Simulation summary

We ran r2SCAN meta-GGA on TcP2O7 in Pa-3, cubic and found that its net magnetization is 0.00 μ_B/atom.
We ran r2SCAN+rVV10 on the thallium indium sulfide Tl4InS3 in I4/m, tetragonal and found that its net magnetization is 0.00 μ_B/atom.
When rutile TiO2 in P42/mnm is calculated with r2SCAN+rVV10, the net magnetization is 0.00 μ_B/atom.
When the scandium zinc phosphide ScZn3P3 in P6_3/mmc, hexagonal is calculated with HSE06 hybrid DFT, the net magnetization is 0.00 μ_B/atom.
When the lead beryllium oxide PbBeO2 in C222_1, orthorhombic is calculated with r2SCAN+rVV10, the net magnetization is 0.00 μ_B/atom.
We ran r2SCAN meta-GGA on the rubidium sodium osmium oxide Rb3Na2Os2O11 in P1, triclinic (remark: the magnetic order is undecided) and found that its net magnetization is 0.06 μ_B/atom.
When the gallium ruthenium oxide GaRuO4 in P2/c, monoclinic is calculated with r2SCAN meta-GGA, the net magnetization is 0.00 μ_B/atom.
We ran r2SCAN meta-GGA on the lithium niobium boride LiNbB4 in C2/m, monoclinic and found that its net magnetization is 0.00 μ_B/atom.
We ran r2SCAN+rVV10 on antifluorite Rb2O in Fm-3m and found that its net magnetization is 0.00 μ_B/atom.
We ran r2SCAN meta-GGA on Cs2SiH6 in Fm-3m, cubic and found that its net magnetization is 0.00 μ_B/atom.
We ran HSEsol on NaAcS2 in P63/mmc and found that its net magnetization is 0.00 μ_B/atom.
We ran r2SCAN meta-GGA on Ruddlesden-Popper Sr3Fe2O6 and found that its net magnetization is 0.00 μ_B/atom.
We ran GGA-PBE on the potassium manganese fluoride KMn2F7 in P-1, triclinic and found that its net magnetization is 0.80 μ_B/atom.
When Cs2O in Fm-3m is calculated with GGA-PBE, the net magnetization is 0.00 μ_B/atom.
We ran r2SCAN meta-GGA on Ni3GeH in Pm-3m, cubic (remark: the magnetic order is undecided) and found that its net magnetization is 0.04 μ_B/atom.
When orthorhombic perovskite terbium scandate is calculated with GGA-PBE (remark: 4f moments left out), the net magnetization is 0.00 μ_B/atom.
We ran r2SCAN meta-GGA on the yttrium scandium germanide YScGe in R3m, rhombohedral and found that its net magnetization is 0.05 μ_B/atom.
When RbLiSi2O5 in P2_12_12, orthorhombic is calculated with r2SCAN meta-GGA, the net magnetization is 0.00 μ_B/atom.
When RbSbAs in C2/m, monoclinic is calculated with r2SCAN+rVV10, the net magnetization is 0.00 μ_B/atom.
We ran r2SCAN meta-GGA on the barium nickel hydride BaNiH3 in Pm-3m, cubic and found that its net magnetization is 0.04 μ_B/atom.
When CrSbTe in Pca2_1, orthorhombic is calculated with r2SCAN+rVV10, the net magnetization is 1.00 μ_B/atom.
When BaCu2Te2 in Pnma is calculated with r2SCAN meta-GGA, the net magnetization is 0.00 μ_B/atom.
We ran r2SCAN+rVV10 on BiAlPoTe4 in I-4, tetragonal and found that its net magnetization is 0.00 μ_B/atom.
We ran r2SCAN+rVV10 on the mercury cadmium sulfide HgCdS2 in I-42d, tetragonal and found that its net magnetization is 0.00 μ_B/atom.